Computed values

formula	case	method	total magnetic moment per atom [μ_B/atom]
Cu	(111) slab, approx. thickness 8 Å, Co instead of the outermost Cu	PBEsol	0.8